Compound	Case	Functional	Remark	Result
amorphous Ga-Zn oxide (Ga:Zn = 1:2)	O atom (of a hydroxyl; neighbours Zn at 2.04 Å (which has 4 O), Zn at 2.05 Å (4 O), Zn at 2.12 Å (4 O); H at 0.979 Å; 0.98 Å from the defect) at interstitial H (charge +1; as a hydroxyl; nearest metals Zn at 2.3 Å, Zn at 2.4 Å, Ga at 2.5 Å, Zn at 2.5 Å and Zn at 2.5 Å)	r2SCAN with half a core hole	such values missed their lab check; a learned potential made the glass	O K-edge NEXAFS onset shift referenced to the same atom without the defect 2.48 eV; change in oxygen K-edge X-ray absorption centroid energy from that of the same atom without the defect 1.27 eV
amorphous mixed oxide of indium, gallium and zinc in the atomic proportions 1:2:1	O atom (neighbours Ga at 1.95 Å (which has 4 O), Zn at 2.07 Å (3 O), Zn at 2.09 Å (5 O), In at 2.11 Å (4 O); 2.42 Å from the defect) at an O vacancy (charge 0; the missing O was bonded to 1 In, 1 Ga and 1 Zn; nearest metals Ga at 1.6 Å, Zn at 1.8 Å, In at 2.5 Å, Zn at 3.2 Å and Ga at 3.3 Å)	LAK with a full core hole on r2SCAN geometries	such values missed their lab check; a learned potential made the glass	O K-edge NEXAFS onset shift referenced to the same atom without the defect -1.27 eV; change in oxygen K-edge X-ray absorption centroid energy from that of the same atom without the defect -0.34 eV
amorphous Ga-Zn oxide (Ga:Zn = 1:5)	O atom (neighbours Zn at 1.82 Å (which has 3 O), Zn at 1.98 Å (4 O), Zn at 2.03 Å (4 O), Zn at 2.03 Å (4 O); 3.03 Å from the defect) at an O vacancy (charge +2; the missing O was bonded to 5 Zn; nearest metals Zn at 2.3 Å, Zn at 2.3 Å, Zn at 2.4 Å, Zn at 2.6 Å and Zn at 2.7 Å)	r2SCAN with half a core hole	such values missed their lab check; a learned potential made the glass; includes a lasting rearrangement of the glass	O K-edge NEXAFS onset shift referenced to the same atom without the defect 0.08 eV; change in oxygen K-edge X-ray absorption centroid energy from that of the same atom without the defect 0.29 eV
In-Ga-O in the amorphous phase (In:Ga at. ratio 1:2)	O atom (of a hydroxyl; neighbours Ga at 1.85 Å (which has 4 O), In at 2.15 Å (6 O); H at 0.974 Å; 0.97 Å from the defect) at interstitial H (charge +1; as a hydroxyl; nearest metals Ga at 2.4 Å, In at 2.6 Å, In at 2.7 Å, In at 3.0 Å and Ga at 3.1 Å)	r2SCAN with half a core hole	such values missed their lab check; a learned potential made the glass	O K-edge NEXAFS onset shift referenced to the same atom without the defect 2.34 eV; change in oxygen K-edge X-ray absorption centroid energy from that of the same atom without the defect 1.71 eV
amorphous mixed oxide of indium, gallium and zinc in the atomic proportions 2:3:1	O atom (of a hydroxyl; neighbours Ga at 1.91 Å (which has 5 O), In at 2.37 Å (6 O); H at 0.974 Å; 0.97 Å from the defect) at interstitial H (charge +1; as a hydroxyl; nearest metals Ga at 2.3 Å, Ga at 2.6 Å, In at 2.6 Å, In at 3.0 Å and Ga at 3.0 Å)	r2SCAN with a full core hole	such values missed their lab check; a learned potential made the glass	O K-edge NEXAFS onset shift referenced to the same atom without the defect 1.70 eV; change in oxygen K-edge X-ray absorption centroid energy from that of the same atom without the defect 0.72 eV
amorphous mixed oxide of indium, gallium and zinc in the atomic proportions 1:3:2	O atom (of a hydroxyl; neighbours Ga at 1.88 Å (which has 5 O), In at 2.59 Å (6 O); H at 0.968 Å; 0.97 Å from the defect) at interstitial H (charge +1; as a hydroxyl; nearest metals Ga at 2.4 Å, Zn at 2.6 Å, In at 3.0 Å, Ga at 3.1 Å and Zn at 3.3 Å)	LAK with a full core hole on r2SCAN geometries	such values missed their lab check; a learned potential made the glass	O K-edge NEXAFS onset shift referenced to the same atom without the defect 1.25 eV; change in oxygen K-edge X-ray absorption centroid energy from that of the same atom without the defect 0.66 eV
In-Zn-O in the amorphous phase (In:Zn at. ratio 1:3)	O atom (of a hydroxyl; neighbours Zn at 2.01 Å (which has 4 O), Zn at 2.01 Å (5 O), Zn at 2.04 Å (4 O); H at 0.971 Å; 0.97 Å from the defect) at interstitial H (charge +1; as a hydroxyl; nearest metals Zn at 2.2 Å, Zn at 2.3 Å, Zn at 2.5 Å, Zn at 2.7 Å and Zn at 2.7 Å)	r2SCAN with a full core hole	such values missed their lab check; a learned potential made the glass	O K-edge NEXAFS onset shift referenced to the same atom without the defect 1.68 eV; change in oxygen K-edge X-ray absorption centroid energy from that of the same atom without the defect 0.80 eV
amorphous mixed oxide of indium, gallium and zinc in the atomic proportions 2:1:3	O atom (neighbours Zn at 2.00 Å (which has 4 O), Zn at 2.02 Å (4 O), Zn at 2.07 Å (4 O), In at 2.12 Å (4 O); 2.32 Å from the defect) at an O vacancy (charge +2; the missing O was bonded to 2 In and 1 Zn; nearest metals Zn at 2.1 Å, In at 2.4 Å, In at 2.8 Å, Zn at 3.1 Å and Zn at 3.1 Å)	r2SCAN with a full core hole	such values missed their lab check; a learned potential made the glass; includes a lasting rearrangement of the glass	O K-edge NEXAFS onset shift referenced to the same atom without the defect 0.27 eV; change in oxygen K-edge X-ray absorption centroid energy from that of the same atom without the defect -0.32 eV
amorphous In-Zn oxide (In:Zn = 5:1)	O atom (neighbours In at 2.05 Å (which has 4 O), In at 2.15 Å (5 O), In at 2.25 Å (5 O), In at 2.38 Å (6 O); 2.63 Å from the defect) at an O vacancy (charge +2; the missing O was bonded to 2 In and 2 Zn; nearest metals Zn at 2.3 Å, In at 2.4 Å, In at 2.4 Å, Zn at 2.7 Å and In at 3.8 Å)	LAK with a full core hole on r2SCAN geometries	such values missed their lab check; a learned potential made the glass	O K-edge NEXAFS onset shift referenced to the same atom without the defect -0.49 eV; change in oxygen K-edge X-ray absorption centroid energy from that of the same atom without the defect -0.25 eV
In-Ga-O in the amorphous phase (In:Ga at. ratio 3:1)	O atom (neighbours Ga at 1.86 Å (which has 4 O), In at 2.09 Å (5 O), In at 2.22 Å (5 O); 2.57 Å from the defect) at an O vacancy (charge 0; the missing O was bonded to 3 In and 1 Ga; nearest metals Ga at 1.6 Å, In at 2.0 Å, In at 2.3 Å, In at 2.7 Å and Ga at 3.4 Å)	LAK with a full core hole on r2SCAN geometries	such values missed their lab check; a learned potential made the glass; it may ionize in a larger cell	O K-edge NEXAFS onset shift referenced to the same atom without the defect -0.45 eV; change in oxygen K-edge X-ray absorption centroid energy from that of the same atom without the defect -0.07 eV
amorphous In-Zn oxide (In:Zn = 1:2)	O atom (neighbours In at 2.05 Å (which has 4 O), In at 2.20 Å (6 O), In at 2.45 Å (6 O), In at 2.49 Å (6 O); 2.19 Å from the defect) at an O vacancy (charge +2; the missing O was bonded to 2 In and 2 Zn; nearest metals In at 2.2 Å, Zn at 2.2 Å, In at 2.3 Å, Zn at 2.8 Å and Zn at 3.4 Å)	LAK with a full core hole on r2SCAN geometries	such values missed their lab check; a learned potential made the glass	O K-edge NEXAFS onset shift referenced to the same atom without the defect -1.23 eV; change in oxygen K-edge X-ray absorption centroid energy from that of the same atom without the defect -0.38 eV
a-InGaZnO4	O atom (of those within 4 Å) whose 1s level changes most at an O vacancy (charge +2)	LAK with a full core hole on r2SCAN geometries	such values missed their lab check; a learned potential made the glass; some sites include a lasting rearrangement of the glass	ΔE_onset (O K-edge XAS, same atom with defect minus without, max over 71 sites) 1.01 eV; SD (1σ) of the shift in O K-edge XANES onset energy over 71 sites 0.37 eV; mean shift of the O K-edge absorption onset for the 5 sites coordinated by 2 In and 1 Ga, relative to the same atom in the defect-free structure -0.50 eV; mean change in the O K-edge absorption threshold of each atom on introducing the defect, over the 3 O atoms bonded to 3 In -0.14 eV
amorphous mixed oxide of indium, gallium and zinc in the atomic proportions 10:1:1	O atom (of a hydroxyl; neighbours In at 2.14 Å (which has 6 O), In at 2.25 Å (6 O), In at 2.30 Å (6 O); H at 0.989 Å; 0.99 Å from the defect) at interstitial H (charge +1; as a hydroxyl; nearest metals In at 2.4 Å, In at 2.6 Å, In at 2.7 Å, In at 2.8 Å and In at 3.1 Å)	LAK with a full core hole on r2SCAN geometries	such values missed their lab check; a learned potential made the glass	O K-edge NEXAFS onset shift referenced to the same atom without the defect 2.41 eV; change in oxygen K-edge X-ray absorption centroid energy from that of the same atom without the defect 1.30 eV
amorphous In-Ga-Zn oxide (In:Ga:Zn = 3:2:1)	O atom (neighbours Ga at 1.86 Å (which has 4 O), Ga at 1.98 Å (5 O), In at 2.18 Å (6 O), In at 2.26 Å (5 O); 3.97 Å from the defect) at an O vacancy (charge 0; the missing O was bonded to 2 In and 1 Ga; nearest metals In at 1.7 Å, In at 1.9 Å, Ga at 2.6 Å, Ga at 3.1 Å and Ga at 3.4 Å)	r2SCAN with a full core hole	such values missed their lab check; a learned potential made the glass	O K-edge NEXAFS onset shift referenced to the same atom without the defect -0.18 eV; change in oxygen K-edge X-ray absorption centroid energy from that of the same atom without the defect -0.04 eV
amorphous mixed oxide of indium, gallium and zinc in the atomic proportions 1:4:1	O atom (of a hydroxyl; neighbours Zn at 2.01 Å (which has 4 O), In at 2.27 Å (5 O), In at 2.62 Å (7 O); H at 0.970 Å; 0.97 Å from the defect) at interstitial H (charge +1; as a hydroxyl; nearest metals Zn at 2.4 Å, In at 2.7 Å, In at 2.8 Å, Zn at 2.9 Å and Ga at 3.2 Å)	r2SCAN with a full core hole	such values missed their lab check; a learned potential made the glass	O K-edge NEXAFS onset shift referenced to the same atom without the defect 1.94 eV; change in oxygen K-edge X-ray absorption centroid energy from that of the same atom without the defect 0.77 eV
In-Zn-O in the amorphous phase (In:Zn at. ratio 1:1)	O atom (neighbours Zn at 1.93 Å (which has 4 O), In at 2.03 Å (4 O), Zn at 2.05 Å (5 O), Zn at 2.08 Å (4 O); 2.42 Å from the defect) at an O vacancy (charge +2; the missing O was bonded to 2 In and 2 Zn; nearest metals In at 2.4 Å, In at 2.7 Å, Zn at 2.7 Å, Zn at 2.7 Å and Zn at 2.7 Å)	r2SCAN with half a core hole	such values missed their lab check; a learned potential made the glass	O K-edge NEXAFS onset shift referenced to the same atom without the defect -0.17 eV; change in oxygen K-edge X-ray absorption centroid energy from that of the same atom without the defect -0.39 eV
Ga-Zn-O in the amorphous phase (Ga:Zn at. ratio 5:1)	O atom (neighbours Ga at 1.77 Å (which has 4 O), Ga at 1.78 Å (4 O); 2.84 Å from the defect) at an O vacancy (charge +2; the missing O was bonded to 3 Ga; nearest metals Ga at 2.2 Å, Ga at 2.4 Å, Ga at 2.5 Å, Ga at 2.5 Å and Ga at 2.8 Å)	LAK with a full core hole on r2SCAN geometries	such values missed their lab check; a learned potential made the glass; includes a lasting rearrangement of the glass	O K-edge NEXAFS onset shift referenced to the same atom without the defect -1.40 eV; change in oxygen K-edge X-ray absorption centroid energy from that of the same atom without the defect 0.00 eV
Ga-Zn-O in the amorphous phase (Ga:Zn at. ratio 1:1)	O atom (neighbours Zn at 1.89 Å (which has 3 O), Zn at 1.91 Å (3 O), Zn at 1.95 Å (4 O), Zn at 2.13 Å (4 O); 2.73 Å from the defect) at an O vacancy (charge +2; the missing O was bonded to 1 Ga and 2 Zn; nearest metals Ga at 2.3 Å, Zn at 2.4 Å, Zn at 2.9 Å, Ga at 2.9 Å and Ga at 3.1 Å)	r2SCAN with a full core hole	such values missed their lab check; a learned potential made the glass	O K-edge NEXAFS onset shift referenced to the same atom without the defect -0.09 eV; change in oxygen K-edge X-ray absorption centroid energy from that of the same atom without the defect -0.06 eV